Mo at the Σ5 (310)[001] symmetric tilt grain boundary in fcc Ir, substituting for Ir 2.3 Å from the boundary plane, one solute atom per 0.94 nm² by r²SCAN (remark: this method missed its lab check) -> energy change on moving the solute from a substitutional site in bulk Ir to the segregation site -0.02 eV